DFT results

Q: What does HSE06 give for Mg4YPt2 in P42/mnm?
A: The density of states within about 0.4 eV of the Fermi energy is 0.430 states/eV per atom.

Q: What does PBEsol give for Sc₄Nb₆Ge₅As in Cm (near configuration)?
A: The density of states within about 0.4 eV of the Fermi energy is 0.543 states/eV per atom and the binding energy E_b of the defect pair (negative for attraction) is -0.160 eV.

Task: estimate the HSE12s result for a substitutional vanadium impurity at the molybdenum site in MoAl₁₂ in Im3̄ (on 1 of 4 sublattice sites) (remark: doubtful).
Answer: density of states within about 0.4 eV of the Fermi energy 0.300 states/eV per atom

Q: What does HSE06 give for a neutral arsenic-site vacancy in Sc₈SiAs₃Te₄ in R3̄m (supercell size: 32 atoms)?
A: The density of states within about 0.4 eV of the Fermi energy is 0.364 states/eV per atom.

Q: What does HSE06 give for PuCl₃ in P6₃/m (remark: doubtful)?
A: The density of states within about 0.4 eV of the Fermi energy is 0.573 states/eV per atom and the near-E_F spin polarization is 100 %.

Task: estimate the PBEsol result for FrTl₂In in P2₁/m.
Answer: density of states within about 0.4 eV of the Fermi energy 0.496 states/eV per atom

Q: What does rVV10 give for NbW3S2Se6 in Imm2?
A: The density of states within about 0.4 eV of the Fermi energy is 0.377 states/eV per atom.

Task: estimate the r2SCAN result for neutral tantalum on the ruthenium site (site 3 of 3) in Ta₅NbW₃Ru₃ in Pm (supercell size: 24 atoms).
Answer: density of states within about 0.4 eV of the Fermi energy 0.439 states/eV per atom

Task: estimate the LDA result for Pt substituting for Ni (next to 7 Ni and 5 Ti) in Ti2Ni3 in Cmcm (8.33% Pt).
Answer: density of states within about 0.4 eV of the Fermi energy 0.818 states/eV per atom

Task: estimate the vdW-DF3-opt1 result for a neutral platinum interstitial in IrPtGe in F4̄3m (supercell size: 24 atoms).
Answer: density of states within about 0.4 eV of the Fermi energy 0.347 states/eV per atom

Task: estimate the rMS-RPBEl result for TaMnFe₂Co₄As₄ in Pm.
Answer: density of states within about 0.4 eV of the Fermi energy 0.576 states/eV per atom, near-E_F spin polarization -13.60 % and maximum local spin moment 3.580 μB

Task: estimate the PBEsol result for a substitutional hafnium impurity at the niobium site (site 1 of 3) in Nb₃WSi₂C₆ in P3m1 (on 1 of 9 sublattice sites) (remark: doubtful: the average over energy may be far from the value at the Fermi level itself, and can even change the other way).
Answer: density of states within about 0.4 eV of the Fermi energy 0.431 states/eV per atom

Q: What does PBEsol give for a substitutional tellurium impurity at the arsenic site in Co₃AsO₈ in R3̄m (on 1 of 4 sublattice sites)?
A: The density of states within about 0.4 eV of the Fermi energy is 0.700 states/eV per atom, the near-E_F spin polarization is -53.69 %, the M_tot per cell is 6.996 μB and the maximum local spin moment is 0.488 μB.

Q: What does vdW-DF2 give for Bi substituting for Te in HfPtSe2Te2 in P-3m1 (1 in 8)?
A: The density of states within about 0.4 eV of the Fermi energy is 0.270 states/eV per atom.

Q: What does PBEsol give for Cr₅Rh in P4/mmm (remark: doubtful)?
A: The density of states within about 0.4 eV of the Fermi energy is 1.032 states/eV per atom, the near-E_F spin polarization is 15.53 % and the maximum local spin moment is 1.045 μB.

Task: estimate the WC result for Nb₂AuC in R3̄m.
Answer: density of states within about 0.4 eV of the Fermi energy 0.513 states/eV per atom

Q: What does PBEsol give for Sr3CaAu8Al4 in Imm2?
A: The density of states within about 0.4 eV of the Fermi energy is 0.442 states/eV per atom and the alloy formation enthalpy from the P63/mmc parent compounds CaAu₂Al and SrAu₂Al is 9.379 meV/atom.

Q: What does PBEsol give for a substitutional silver impurity at the gold site in TmNi₄Au in F4̄3m (on 1 of 4 sublattice sites) (remark: doubtful: the cells may be in different spin or electronic states, so their differences needn't come from the stated change)?
A: The density of states within about 0.4 eV of the Fermi energy is 2.062 states/eV per atom, the near-E_F spin polarization is -56.09 %, the M_tot per cell is 10.05 μB and the maximum local spin moment is 1.582 μB.

Task: estimate the PBEsol result for a substitutional palladium impurity at the platinum site in RhCo₆Pt in P4/mmm (on 1 of 4 sublattice sites).
Answer: density of states within about 0.4 eV of the Fermi energy 1.260 states/eV per atom, near-E_F spin polarization -44.58 %, M_tot per cell 45.06 μB and maximum local spin moment 1.771 μB

Q: What does BEEF-vdW give for In₃LaY₂Ga₃ in Amm2?
A: The density of states within about 0.4 eV of the Fermi energy is 0.605 states/eV per atom and the alloy formation enthalpy from the P6̄2m parent compounds InYGa and InLaGa is 4.310 meV/atom.

Q: What does PBEsol give for a substitutional indium impurity at the tin site in AuAg₂Sn in P4/mmm (on 1 of 8 sublattice sites)?
A: The density of states within about 0.4 eV of the Fermi energy is 0.305 states/eV per atom.

Task: estimate the OFR2 result for a neutral W-on-Mo antisite (site 7 of 7) in WMo7N4 in Pmm2 (24-atom cell).
Answer: density of states within about 0.4 eV of the Fermi energy 0.611 states/eV per atom

Q: What does r2SCAN give for a neutral Sb-on-In antisite (site 1 of 3) in In3Au4Sb3Bi2 in Cm (36-atom cell)?
A: The density of states within about 0.4 eV of the Fermi energy is 0.363 states/eV per atom.

Q: What does PBEsol give for Ni substituting for Co in Nb2Cr3Co in R-3m (1 in 4)?
A: The density of states within about 0.4 eV of the Fermi energy is 1.307 states/eV per atom.